DFT results

With r2SCAN, we obtain for Hf3FePd12 [P4/mmm] a calculated band gap of 0.00 eV. With r2SCAN, we obtain for Zr₆TiAl₅ [Immm, No. 71] a calculated band gap of 0.00 eV.